Calculations on GdTlSiS4 (P21, #4) with r2SCAN+rVV10 yield a m_e* of 23.00 m₀.
With r2SCAN+rVV10, we obtain for C16H10Br2F4N6O2 (P-1, #2) a m_e* of 3.50 m₀.
Calculations on SnIr2Nb2Ge (Pm, #6) with r2SCAN yield a m_e* of 0.29 m₀.
Calculations on RbK2Mg3H9 (R-3m) with r2SCAN yield a m_e* of 0.43 m₀.
With r2SCAN, we obtain for Ta2Cd2O7 (Fd-3m, #227) a m_e* of 0.36 m₀.
Calculations on AgCdInSe3 (Cm) with r2SCAN+rVV10 yield a m_e* of 0.07 m₀.
With r2SCAN+rVV10, we obtain for NbIBrCl2 (Immm, #71) a m_e* of 2.90 m₀.
Calculations on Ca3Rh2H12 (P-3m1) with r2SCAN yield a m_e* of 0.81 m₀.
Calculations on scheelite-type YAsO4 with r2SCAN yield a m_e* of 0.53 m₀.
Calculations on HoNd2Na3Se6 (C2/m, #12) with r2SCAN+rVV10 yield a m_e* of 0.50 m₀.
Calculations on Bi2Na2RbCs3 (P3m1, #156) with r2SCAN+rVV10 yield a m_e* of 0.15 m₀.
Calculations on GaSbCl6 (P21/c, #14) with r2SCAN+rVV10 yield a m_e* of 8.00 m₀.
With r2SCAN+rVV10, we obtain for UFr2Se3 (Cmcm, #63) a m_e* of 8.70 m₀.
Calculations on SrPt2S4 (P21/m) with r2SCAN yield a m_e* of 0.77 m₀.
Calculations on ThTl3Cl7 (Cm, #8) with r2SCAN+rVV10 yield a m_e* of 4.80 m₀.
Calculations on La3VO5(OH)3 (P21/m) with r2SCAN+U yield a m_e* of 5.60 m₀.